At the MACE-MPA-0 (machine-learned potential) level, N(C) in Ti2AlC MAX phase (1 in 8) shows a substitution energy of -1.8 eV.
According to PBEsol, Si(Ga) (site 1 of 3) in Sr2PtPd3Ga4 (P-4m2, No. 115) (1 in 16) has a substitution energy of 0.0 eV.
At the r2SCAN+D3(BJ)-ATM level, I(S) (site 3 of 3) in Cu2SiS3 (Fdd2, No. 43) (1 in 12) (remark: doubtful: it includes the strain energy of another functional's geometry) shows a substitution energy of 2.4 eV.
According to HSE06, Zn substituting for Bi (site 2 of 2) in BiTaO4 (P-1) (1 in 4) (remark: doubtful: it includes the strain energy of another functional's geometry) has a substitution energy of 2.0 eV.
At the r2SCAN+SOC level, Ba(Sr) in Sr3Rh2Zn (R-3c, No. 167) (1 in 12) (remark: doubtful: it includes the strain energy of another functional's geometry) shows a substitution energy of 0.0 eV.
At the r2SCAN+rVV10 level, Ag(Ge) (site 2 of 2) in ScGe2BiSe5 (P3m1, No. 156) (1 in 8) shows a substitution energy of -0.1 eV.
According to r2SCAN+SOC, In(Pd) (site 2 of 2) in Ni3Ti-type TiPd3 (1 in 36) (remark: doubtful: it includes the strain energy of another functional's geometry) has a substitution energy of 0.7 eV.
According to PBEsol, Si(Ge) in LaIr2GeP (Cmme, No. 67) (1 in 6) has a substitution energy of -0.5 eV.
According to HSE06, In substituting for Sn (site 3 of 4) in SnGeTe2 (Cm) (1 in 12) (remark: doubtful: it includes the strain energy of another functional's geometry) has a substitution energy of 0.0 eV.
At the PBEsol level, Y substituting for Sc (site 2 of 2) in Sc8GeAs5 (I-4) (1 in 16) shows a substitution energy of 0.1 eV.
At the HSE06 level, Nb(Zr) in Y3Zr2N4 (P-3m1, No. 164) (1 in 8) shows a substitution energy of 1.6 eV.
According to r2SCAN, Nb(Si) (site 2 of 3) in open-framework Si (Si24) (1 in 36) has a substitution energy of 2.9 eV.